DFT results

We ran DD-PBE0 on HSE06 geometries on a nearest-neighbor B_Si–In_Si pair in diamond cubic Si (charge -1, spin 1/2, about C3v symmetry, nucleus: Si with 4 Si at 2.36 Å, 6.33 Å from the atom with the most spin, mean of 3 alike) (remark: the isotropic part lacks core polarization) and found that its ²⁹Si isotropic hyperfine coupling constant is -2.24 MHz and its anisotropic HF interaction constant b for ²⁹Si (defined by A∥ = a + 2b) is -1.51 MHz.
When O on C's site in 4H-SiC (P63mc) (4H polytype, charge +1, spin 1/2, on the hexagonal site of C, about Cs symmetry, nucleus: Si with 4 C at 1.88 to 1.89 Å, 3.09 Å from the atom with the most spin, mean of 2 alike) is calculated with HSE06 (remark: the isotropic part lacks core polarization), the ²⁹Si isotropic hyperfine coupling constant is -30.7 MHz and the anisotropic HF interaction constant b for ²⁹Si (defined by A∥ = a + 2b) is -1.17 MHz.
When Cr_Si in β-Si₃N₄ (#176) (charge -1, spin 3/2, about Cs symmetry, nucleus: Si with 4 N at 1.68 to 1.74 Å, 3.1 Å from the atom with the most spin) is calculated with DD-PBE0 on HSE06 geometries (remark: the isotropic part lacks core polarization), the ²⁹Si isotropic hyperfine coupling constant is -4.69 MHz and the anisotropic HF interaction constant b for ²⁹Si (defined by A∥ = a + 2b) is -0.60 MHz.
We ran HSE06 on C_N in sinoite (Si₂N₂O) (charge 0, spin 1/2, about C1 symmetry, nucleus: Si with 1 O at 1.62 Å and 3 N at 1.72 to 1.73 Å, 4.44 Å from the atom with the most spin) (remark: the isotropic part lacks core polarization) and found that its ²⁹Si isotropic hyperfine coupling constant is -5.95 MHz and its anisotropic HF interaction constant b for ²⁹Si (defined by A∥ = a + 2b) is -0.79 MHz.